Formula	Space group	Case	Theory	Remark	Result
the transition state of the gas-phase abstraction TaH3Cp2 + CH3 → TaH2Cp2 + CH4	-	doublet path	ωB97X-D3(BJ)	-	Ta···H separation in the bond undergoing cleavage 1.78 angstrom; Mayer bond order (MBO) of the Ta–H bond being broken 0.79; C···H separation in the nascent bond 1.96 angstrom; Mayer bond order between the bond-forming C and H atoms 0.10
bare Al(111)	-	ordered monolayer of the carboxylic acid C19H38O2 (R-COOH → RCOO* + ½ H2, R = octadecyl), 4.15 molecules per nm², 2 per cell	BEEF-vdW on rev-vdW-DF2 geometries	not checked against measurements; a thicker slab binds a little more weakly	SAM formation energy per molecule vs the unfunctionalized surface and gas-phase precursor (negative if exothermic) -2.84 eV
cubic ordered AlSb0.125As0.875	F-43m	Ba-on-Al substitution, ordered-alloy host, Wyckoff position 16e, coordinated by 4 As atoms (mean bond length 2.48 Å)	hybrid DFT (HSE06)	not checked against measurements	(-1/0) thermodynamic transition level above the valence band edge 0.69 eV; (-1/0) thermodynamic transition level below the conduction band edge 0.97 eV
bare W(110) surface	-	C atom (bonded to 3 H and C; one of 3 alike) of intact adsorbed NEt3, adsorbate coverage of 0.88 per nm²	r2SCAN ΔSCF on r2SCAN+rVV10 geometries	its lab check passed, but had no case like this; the hole is probably overscreened in this small cell; a charge-transfer final state, so the main line may lie higher	C 1s BE (vs. EF, one-point calibration to experiment) 285.66 eV